Crystal; Symmetry; Case; Functional; Elastic constant C33 [GPa]; Elastic constant C44 [GPa]; Poisson's ratio (Hill average); Longitudinal speed of sound in a polycrystal [km/s]; Transverse speed of sound in a polycrystal [km/s]; Elastic Debye temperature [K]
AlC2Mo3 MAX phase; -; at the lattice parameters of Mo3GaC2; r²SCAN; 383.5; 128.4; 0.291; 7.118; 3.862; 554.8
Ba2N4TiZr; P4mm; -; r²SCAN; 127.4; 36.78; 0.314; 5.460; 2.841; 367.2
CdLaPSe; R-3m; -; r²SCAN; 20.10; 8.10; 0.280; 2.977; 1.645; 179.6
AgAs2K5; R-3m; -; GGA-PBEsol; 46.63; 4.10; 0.318; 3.150; 1.629; 171.6